Calculated properties

r2SCAN meta-GGA predicts that a (0001)-oriented B3PdSc surface (P-6m2, #187) has a r2SCAN molecular adsorption energy of H2O of -0.43 eV.

r2SCAN meta-GGA predicts that a (001)-oriented CoNi9 surface (P21, #4) has a r2SCAN molecular adsorption energy of H2O of -0.54 eV.

r2SCAN meta-GGA predicts that a (001)-oriented Au6Hf11N6 surface (Pmmn, #59) has a r2SCAN molecular adsorption energy of H2O of -0.37 eV.

r2SCAN meta-GGA gives a (0001)-oriented C4PbSb3Ta2Ti4 surface (P-3m1, #164) a r2SCAN molecular adsorption energy of H2O of -0.12 eV.